crystal & space group & case & theory & remark & result \\
\hline
Mg$_{3}$CdTe$_{4}$ & P$\bar{4}$3m & germanium-for-tellurium substitution (Ge$_{Te}$), an ordered alloy & HSE06 & spin-orbit coupling matters here, and is left out; the host's gap may be too narrow & (+2/+4) transition level above the valence band 0.33 eV; (+2/+4) transition level below the conduction band 2.42 eV; (0/+2) transition level above the valence band 0.83 eV; (0/+2) transition level below the conduction band 1.93 eV; (-1/0) acceptor level above the valence band 1.47 eV; (-1/0) acceptor level below the conduction band 1.29 eV \\
bixbyite In$_{2}$O$_{3}$ & - & vacancy–fluorine defect pair (v$_{In}$–F$_{i}$), on the In site with 6 O neighbours at a mean 2.19 Å, net spin 2 μB at charge 0 and 1 μB at charge -1 & HSE06 & the same atoms are lower as another defect; one charge is never the lowest (negative U) & (-1/0) acceptor level above the valence band 2.04 eV; (-1/0) acceptor level below the conduction band 0.56 eV \\
rock-salt MgO & - & titanium–vacancy defect pair (Ti$_{Mg}$–v$_{Mg}$), in its lowest form at each charge & HSE06 & not checked against measurements & (-1/0) acceptor level above the valence band 3.96 eV; linear pressure coefficient of ε(0/-1) − E$_{VBM}$ 14 meV/GPa; pressure coefficient of the depth of the (0/-1) charge transition level below the conduction band edge 50 meV/GPa \\
Zn$_{2}$SnO$_{4}$ & P4$_{1}$22 & gallium-for-tin substitution (Ga$_{Sn}$) & r2SCAN with HSE06 band edges & may be too deep; the host's gap may be too narrow; the carriers probably lie mostly on the host's atoms; this method missed its lab check & (-1/0) acceptor level above the valence band 1.20 eV; (-1/0) acceptor level below the conduction band 2.07 eV \\